Within PBEsol, In2Ga3Al3N8 in Pm (Pm order with 43% unlike pairs) is found to have a ΔE relative to the Pm ordered structure (60% unlike pairs) of 2.795 meV/atom.